First-principles data

With r2SCAN meta-GGA, we obtain for Cs2KTlF6 (cesium potassium thallium fluoride) (No. 12) a mean Bader charge on cesium atoms of 0.92 e, a mean Bader charge on potassium atoms of 0.89 e, a mean Bader charge on thallium atoms of 1.90 e and a mean Bader charge on fluorine atoms of -0.77 e. With r2SCAN meta-GGA, we obtain for Hf2Ir2BiSb (Pm) a number of 5d electrons per hafnium atom in filled states of 3.0, a mean energy of the filled hafnium 5d states measured from the valence band edge of -2.47 eV, a number of 5d electrons per iridium atom in filled states of 8.1, a mean energy of the filled iridium 5d states measured from the valence band edge of -2.96 eV, a number of 6s electrons per bismuth atom in filled states of 1.6 and a mean energy of the filled bismuth 6s states measured from the valence band edge of -11.79 eV.